| compound | symmetry | system | method | remark | result |
|---|---|---|---|---|---|
| Cr2S2Se | - | sheet | LDA (VWN) | - | calculated band-gap energy 0.00 eV |
| ScSbTe3 | - | sheet, two layers, turned 180°, Te over a deeper Te | HSE06 | doubtful: the step to a band edge, which was taken from another method's bands, may not hold here | calculated band-gap energy 0.28 eV |
| MnCoP4 | P2/m | - | PBEsol | - | atomic volume 12.5 Å³/atom |
| bismuth telluride (Bi₂Te₃) | - | isolated sheet, bilayer, parallel stacking, Te above subsurface Te | LDA | - | electron affinity (EA) 4.66 eV |
| tetragonal ordered AlSb₀.₅As₀.₅ | P-4m2 | 1/1 SL | MS2 | - | formation energy -0.38 eV/atom |
| tin disulfide (SnS₂) | - | isolated sheet, 180°-twisted bilayer, S-on-S stacking | PBE+D3(BJ) | - | electron affinity (EA) 5.27 eV |
| bismuth selenide (Bi₂Se₃) | - | isolated sheet, parallel-stacked bilayer, Se on top of Se | PBE+D3 | - | electron affinity (EA) 5.08 eV |
| tetragonal BNbO₄ | I4₁/amd | - | PBEsol | - | formation energy -2.70 eV/atom |